Simulation summary

PBEsol run on InAuZrCl6 (space group P3m1, No. 156) (remark: doubtful: the cell and its end members may not have kept one structure) finished: formation energy referenced to the P-3m1 phases of In2ZrCl6 and Au2ZrCl6 = -0.014 meV per atom